Computed values

According to r2SCAN+rVV10, wurtzite ZnO ((0001) film at +3% biaxial strain, single domain) (remark: not checked against measurements) has an elastic stiffness constant C11 of 202 GPa, an elastic stiffness constant C12 of 118 GPa, an elastic stiffness constant C13 of 107 GPa, an elastic stiffness constant C33 of 160 GPa and an elastic stiffness constant C44 of 44 GPa.
According to DFT-r2SCAN, polar orthorhombic (Pca21) Hf0.5Zr0.5O2 ((011) layer strained biaxially by +1%, random alloy modelled by a single Hf16Zr16O64 SQS, no domain walls, long axis as 1 and polarization direction as 3, fluorite taken as the nonpolar reference) (remark: not checked against measurements) has an elastic stiffness constant C11 of 320 GPa, an elastic stiffness constant C22 of 385 GPa, an elastic stiffness constant C33 of 383 GPa, an elastic stiffness constant C23 of 121 GPa, an elastic stiffness constant C13 of 85 GPa and an elastic stiffness constant C12 of 118 GPa.